- ligand-exchange intermediate for HfI4(g) + Ga(CH3)3(g) → Hf(CH3)I3(g) + Ga(CH3)2I(g), off-path singlet with both the original and the newly formed bonds: ωB97X-D3(BJ) r(Ga–I) for the bond made in the reaction 2.68 Å, Mayer bond order for the gallium–iodine bond established in the course of the reaction 0.53